Within r2SCAN, ScMg2ZrAg2Au2 (P-4m2) is found to have a states at the Fermi level per eV per atom of its element (Sc 3d) of 1.22, a states at the Fermi level per eV per atom of its element (Zr 4d) of 1.76, a states at the Fermi level per eV per atom of its element (Ag 4d) of 0.086 and a states at the Fermi level per eV per atom of its element (Au 5d) of 0.10.